DFT results

Q: What does PW91 give for MgZnO2 (P3m1, trigonal) (remark: doubtful: it includes the strain energy of another functional's geometry)?
A: The ΔE relative to Pmn21 is -21.75 meV/atom.

Q: What does LAK give for AgGaS2 (P-4m2, tetragonal) (remark: doubtful: it includes the strain energy of another functional's geometry)?
A: The ΔE relative to Pmn21 is -83.06 meV/atom.

Q: What does DFT-PBEsol give for Zn2SSe (P-4m2, tetragonal)?
A: The ΔE relative to Pmn21 is -2.88 meV/atom.

Task: estimate the DFT (LDA) result for HInO2 (Pnnm).
Answer: ΔE relative to Pmn21 0.21 meV/atom

Task: estimate the DFT (LDA) result for CuAu-ordered GaAlN2 (P-4m2, tetragonal) (remark: doubtful: it includes the strain energy of another functional's geometry).
Answer: ΔE relative to Pmn21 10.34 meV/atom

Task: estimate the DFT (LDA) result for TiVO4 (I-4m2, tetragonal) (F222 starting geometry) (remark: doubtful: it includes the strain energy of another functional's geometry).
Answer: ΔE relative to Pmn21 -89.92 meV/atom

Q: What does PBEsol+D3(BJ) give for Ga2NAs (P-4m2) (remark: doubtful: it includes the strain energy of another functional's geometry)?
A: The ΔE relative to Pmn21 is 110.1 meV/atom.